DFT results

Within PBEsol on HSE06 geometries, a substitutional N impurity next to a substitutional In impurity in diamond-cubic Ge (at the measured lattice, charge -1, spin 1/2, about C3v symmetry, nucleus: Ge with 4 Ge at 2.45 to 2.48 Å, 4.21 Å from the atom with the most spin, mean of 6 alike) (remark: the cell is far too small for this state; sensitive to the k-mesh; rough, as it's sensitive to the k-mesh; the isotropic part lacks core polarization) is found to have a ⁷³Ge isotropic HF parameter a of -18.7 MHz and a ⁷³Ge axial hyperfine parameter b (defined by A∥ = a + 2b) of -0.44 MHz.